Computed values

With HISS, we obtain for an N vacancy plus O close to the interface between Al2SiO5 and the (0001) face of GaN (Ga-face GaN(0001)/Al2SiO5, interface no. 1, 1.5 Å on the GaN side) (remark: one site in one model; the defect moves or rebonds away from this site; includes a wider rearrangement of the stack; not checked against measurements) a ΔE_rxn for passivation at EF = (EC + EV)/2 of GaN (molecular O2 reservoir, negative = exothermic) of -3.34 eV and a passivation reaction energy (negative if exothermic) from H2O, releasing H2 (Fermi level at mid-gap of GaN) of -0.58 eV. Calculations on the reaction Zr* + 4 F* + 3 Hacnac(g) → ZrF(acnac)3(g) + 3 HF(g) (acnac = 4-iminopent-2-en-2-olate) at the added Zr atom (originally bonded to 6 F) on β-ZrF4(100) bearing one additional ZrF4 unit (1.54 nm² surface cell) with r2SCAN+rVV10 (remark: this method missed its lab check on which materials etch) yield an overall reaction energy, normalized per atom removed of 2.47 eV. With LAK + Landauer transport, we obtain for Ti substituting for Si at the Σ9 (221)[1-10] symmetric tilt grain boundary of fluorite CoSi2 (0.79 at/nm² of solute) (remark: the same calculation in r2SCAN missed its lab check on pure metals' clean boundaries; may not be converged) an impurity-induced excess boundary resistance (resistance × area) of 0.63 fΩ m², an areal resistance of 2.69 fΩ m², an average reflection probability R of 68.4 % and a G/A (Landauer) of 0.2545 ×10¹⁵ S/m². Calculations on single Zr atom on freestanding pristine monolayer 1T-PtS2 with HSE06+rVV10 on r2SCAN+rVV10 geometries (remark: not checked against measurements; may not be converged; at its deepest site the atom has taken the place of one Pt, which it pushed off) yield a penetration barrier through the sheet from the most stable site of 2.57 eV. With r2SCAN ΔSCF on r2SCAN+rVV10 geometries, we obtain for an O atom (bonded to C, and to Si of the surface; one of 2 alike) of intact adsorbed CO2 on bare β-Si3N4(0001) (coverage 0.67 per nm²) (remark: not checked against measurements; the surface is metastable, as it has a lower form) an O 1s binding energy shift relative to O bonded to C in gas-phase CO2 of -2.41 eV, an initial-state component of the O 1s binding energy shift with respect to O bound to C in gaseous CO2 of 0.27 eV and a screening contribution to the O 1s binding energy shift with respect to O bound to C in gaseous CO2 of -2.68 eV. With PBEsol on r2SCAN geometries, we obtain for a K dopant on a Si site (K_Si) in hexagonal NbSi2 (P6222) (remark: not checked against measurements) a heat of solution of potassium (references: bulk K and bulk Si) of 6.38 eV. Calculations on the Li-Ge pair (Li_Ga–Ge_Ga) in GaN (spin state with total moment 2 μB for defect charge +1 and 1 μB for defect charge 0) with hybrid DFT (HSE06) yield a configuration-coordinate difference ΔQ between the q = +1 and q = 0 equilibrium geometries of 1.79 amu^½ Å and a maximum ionic displacement between the +1 and 0 charge states of 0.22 Å. Calculations on a Ga vacancy decorated with 2 H atoms near the Al2O3/GaN(0001) interface (Ga-face GaN(0001)/Al2O3, interface no. 1, 3.4 Å on the GaN side) with DFT (r2SCAN) (remark: one site in one model; shallow levels aren't counted; includes a wider rearrangement of the stack) yield a lowest-energy charge state with the Fermi level at the GaN valence band edge of 3 e and an equilibrium charge state with EF at the conduction band edge of GaN of -1 e.